Calculated properties

## trigonal NiCuPt [P3m1, trigonal]
PBEsol+DMFT results
largest lasting moment of a d shell in the paramagnet: 0.552 μB
largest instantaneous moment of a d shell: 1.054 μB
mass enhancement of the quasiparticles: 2.121

## monoclinic MoNb2Te6 [C2/m, monoclinic], under biaxial strain of -1% in the (100) plane
r2SCAN+D3(BJ) results
remark: doubtful
density of states within about 0.2 eV of the Fermi level: 0.315 states/eV per atom

## monoclinic Al7GaP2As6 [Pm, monoclinic], under biaxial strain of -2% in the (100) plane
PET-MAD-S 1.6+D3(BJ) (machine-learned potential) results
energy relative to the unstrained cell: 7.258 meV/atom
mean in-plane stress, positive in tension: -2.731 GPa

## Cs2NaAsF6 [Fm-3m]
GGA-PBEsol results
density: 4.583 g/cm³
mean distance to the nearest neighbour: 2.310 Å
lattice constant a: 8.846 Å
mean distance from the Na site to its 6 nearest neighbours: 2.354 Å

## Ca3TaO6 [C2/m], +4.5% biaxial strain in the (100) plane
r²SCAN results
longest distance from Ca to its first shell of neighbours: 2.455 Å
strain normal to the (100) plane: -4.072 %

## monoclinic ordered Sc0.5Al0.5N [Cm, monoclinic]
MACE-MPA-0 (machine-learned potential) results
formation energy: -1.49 eV per atom

## CdZn4S2Se3 [R3m], +2.4% biaxial strain in the (0001) plane
GGA-PBEsol results
energy relative to the unstrained cell: 9.073 meV/atom
mean in-plane stress, positive in tension: 2.803 GPa

## orthorhombic CoPtFeMn [Imm2, orthorhombic]
PBEsol+DMFT results
computed band gap: 0.00 eV

## B1 aluminum nitride
TASK results
mean electron effective mass: 0.33 electron masses

## hexagonal IrTlS2 [P63/mmc, hexagonal]
HISS results
remark: without LO-TO splitting
highest zone-center phonon frequency: 348 cm⁻¹

## tetragonal Cr5V3 [P4/mmm, tetragonal], under biaxial strain of -1% in the (110) plane
GGA-PBEsol results
volume: 11.7 Å³ per atom

## triclinic Ga2CaSr2P4 [P1, triclinic], [100] axis strained uniaxially by +0.5%
HSE06 results
computed band gap: 1.79 eV

## tetragonal HoKRb2F6 [I4/m, tetragonal]
SevenNet-l3i5 (machine-learned potential) results
remark: without LO-TO splitting
highest zone-center phonon frequency: 459 cm⁻¹

## tetragonal K2GeBr6 [I4/m, tetragonal], in the K2GeCl6 lattice
HSE06 results
computed band gap: 1.57 eV

## Fe2ZnSi [P4/mmm], +4.5% uniaxial strain along [001]
TM results
net magnetic moment: 0.35 μB per atom

## trigonal In3As2Sb [P-3m1, trigonal], [0001] axis strained uniaxially by -1.2%
r²SCAN results
density of states within about 0.2 eV of the Fermi level: 0.442 states/eV per atom
energy relative to the unstrained cell: 0.854 meV/atom
uniaxial stress, positive in tension: -0.747 GPa

## tetragonal PtTiS4 [I41md, tetragonal]
HSE06 results
computed band gap: 0.00 eV

## trigonal W2SnSe4Te2 [P3m1, trigonal]
r2SCAN+rVV10 results
formation energy: -0.32 eV per atom

## Ca2AuO2Cl [R-3m]
MS0 results
formation energy: -2.28 eV per atom

## tetragonal ordered Sn0.75Ge0.25 [I-42d, tetragonal]
GGA-PBEsol results
formation energy: 0.03 eV per atom

## Al3PAsSb [P3m1]
PET-OMAD-S+D3(BJ) (machine-learned potential) results
elastic constant C44: 29.51 GPa
Poisson's ratio (Hill average): 0.299
Vickers hardness (empirical estimate): 4.856 GPa
longitudinal speed of sound in a polycrystal: 5.519 km/s
transverse speed of sound in a polycrystal: 2.958 km/s
elastic Debye temperature: 344.6 K

## CuWS4 [P2/c], at 6 GPa
HISS+SOC results
computed band gap: 0.00 eV

## triclinic C7H5NS5 [P-1, triclinic], [100] axis strained uniaxially by -1%
r2SCAN+D3(BJ) results
lattice constant a: 3.962 Å
lattice constant b: 10.28 Å
lattice constant c: 12.11 Å
density: 1.782 g/cm³
mean distance to the nearest neighbour: 1.340 Å
shortest distance from S to its first shell of neighbours: 1.352 Å

## SrLi2Ag [Cmcm]
r²SCAN results
density: 3.290 g/cm³
mean distance to the nearest neighbour: 2.915 Å
lattice constant a: 4.424 Å
lattice constant b: 11.43 Å
lattice constant c: 8.360 Å
mean distance from the Ag site to its 6 nearest neighbours: 2.812 Å